{"compound": "amorphous SiO2 with a surface OH concentration of 4.1 per nm²", "system": "reaction O-H* + O-SiH2(NEt2)* → (O)2SiH2* + HNEt2 (later ligand exchange; following O-H* + SiH2(NEt2)2 → O-SiH2(NEt2)* + HNEt2; the grafted Si is bonded to one O of the surface), 1.45 nm² simulation cell", "method": "r²SCAN+rVV10", "remark": "one patch of a glass that a learned potential made", "Bader atomic charge Q(O) of the reacting atom in the transition-state structure [e]": -1.59, "Bader atomic charge Q(H) of the reacting atom in the transition-state structure [e]": 0.54, "Bader atomic charge Q(Si) of the reacting atom in the transition-state structure [e]": 3.05, "Bader atomic charge Q(N) of the reacting atom in the transition-state structure [e]": -1.41}
{"compound": "aminated monoclinic HfO2(001) with bridging NH2 and OH densities of 3.8 and 3.8 nm⁻²", "system": "etch step *Hf + *OH + HF(g) + NH3(g) → *Hf-F + H2O(g) + NH3(g) (HF turning OH into H2O, with NH3 as the proton's relay), in-plane supercell area: 1.06 nm2", "method": "r²SCAN+rVV10", "remark": "the surface is metastable, as it has a lower form", "q_TS(O) of the reacting atom (Bader) [e]": -1.32, "q_TS(F) of the reacting atom (Bader) [e]": -0.79, "q_TS(N) of the reacting atom (Bader) [e]": -1.14}